1. LaMoO₃ (Pnma): r2SCAN+U with independent particles and r2SCAN+U's gap, at 589 nm birefringence at 589 nm, if that lies below the direct gap 0.045, refractive index at 589 nm, if that lies below the direct gap 2.39
2. Be₃Si₆H₈F₆ (C2): r2SCAN with independent particles and HSE06's gap, at 589 nm birefringence at 589 nm, if that lies below the direct gap 0.465, refractive index at 589 nm, if that lies below the direct gap 1.91
3. Mg₂AuAlO₄ (P2/m): r2SCAN with independent particles and HSE06's gap, at 589 nm birefringence at 589 nm, if that lies below the direct gap 0.463, refractive index at 589 nm, if that lies below the direct gap 2.36
4. RbBaTiNbO₆ (P4mm): r2SCAN+rVV10 with independent particles and HSE06's gap, at 589 nm birefringence at 589 nm, if that lies below the direct gap 0.110, refractive index at 589 nm, if that lies below the direct gap 2.32
5. MoO₂Cl₂ (C2/m): r2SCAN with independent particles and HSE06's gap, at 589 nm birefringence at 589 nm, if that lies below the direct gap 0.355, refractive index at 589 nm, if that lies below the direct gap 2.26
6. TlLuO₂ (R-3m): r2SCAN with independent particles and HSE06's gap, at 589 nm birefringence at 589 nm, if that lies below the direct gap 0.489, refractive index at 589 nm, if that lies below the direct gap 2.88
7. ZnSb2O4 (P42/mbc): r2SCAN with independent particles and HSE06's gap, at 589 nm birefringence at 589 nm, if that lies below the direct gap 0.069, refractive index at 589 nm, if that lies below the direct gap 2.15
8. Tl₂BeSiS₄ (C2): r2SCAN with independent particles and HSE06's gap, at 589 nm birefringence at 589 nm, if that lies below the direct gap 0.087, refractive index at 589 nm, if that lies below the direct gap 2.52
9. LiLaGaNbN₄ (P3₁): r2SCAN with independent particles and HSE06's gap, at 589 nm birefringence at 589 nm, if that lies below the direct gap 0.009, refractive index at 589 nm, if that lies below the direct gap 2.60
10. MoI3 (Pmmn): r2SCAN+rVV10 with independent particles and HSE06's gap, at 589 nm birefringence at 589 nm, if that lies below the direct gap 0.440, refractive index at 589 nm, if that lies below the direct gap 2.69
11. LiMg₁₁HgAu₅Al₆O₂₄ (P-1): r2SCAN with independent particles and HSE06's gap, at 589 nm birefringence at 589 nm, if that lies below the direct gap 0.537, refractive index at 589 nm, if that lies below the direct gap 2.46
12. CaTh2O5 (P21/c): r2SCAN with independent particles and HSE06's gap, at 589 nm birefringence at 589 nm, if that lies below the direct gap 0.037, refractive index at 589 nm, if that lies below the direct gap 2.04
13. Be₄Si₁₁H₂₁ (P-1): r2SCAN with independent particles and HSE06's gap, at 589 nm birefringence at 589 nm, if that lies below the direct gap 0.507, refractive index at 589 nm, if that lies below the direct gap 2.14